First-principles data

We ran r²SCAN shifted to the HSE06 gap on orthorhombic CsO6OsTe in Imma and found that its computed optical absorption onset relative to E_g is 0.05 eV, its lowest photon energy with direct absorption coefficient α_dir ≥ 10 μm⁻¹ is 2.19 eV, its direct optical absorption coefficient α at λ = 589 nm is 6.4 per μm and its ideal solar cell efficiency for a 0.5 μm thick absorber with direct absorption only is 24.1 %.

We ran r2SCAN on monoclinic NaO8P2Pu in C2/m and found that its valence-band effective DOS at 300 K is 1.5e+20 per cm³, its energy separation to the next valence band of the same spin is 0.20 eV and its magnitude of the VBM offset between spin channels is 0.11 eV.

We ran r²SCAN+rVV10 on Sn-119 Mossbauer data on tetragonal Sn3SrTe4 in P4/mmm and found that its average Mössbauer isomer shift (IS) referenced to CaSnO3 or SnO2 is 3.58 mm/s.

When PdPtCuAl in F-43m is calculated with r2SCAN, the partial DOS of Pd 4d states at E_F per eV and Pd atom is 0.31, the partial DOS of Pt 5d states at E_F per eV and Pt atom is 0.32, the partial DOS of Cu 3d states at E_F per eV and Cu atom is 0.11 and the partial DOS of Al 3p states at E_F per eV and Al atom is 0.39.